Calculated properties

amorphous InGaZnO4 (a-InGaZnO4), O atom (neighbours Ga at 1.83 Å (which has 4 O), Zn at 2.07 Å (4 O), In at 2.18 Å (5 O); H at 2.06 Å; 2.06 Å from the defect) at interstitial H (charge 0; as H on metal; nearest metals Zn at 2.0 Å, Ga at 2.5 Å, Zn at 2.6 Å, Ga at 2.8 Å and Ga at 3.2 Å) by LAK on r²SCAN geometries (remark: a learned potential made the glass; the structure isn't a minimum in HSE06; this form is never the stable one in HSE06) -> net s spin on the atom (in its PAW sphere) 0.012 electrons, net p spin on the atom (in its PAW sphere) 0.138 electrons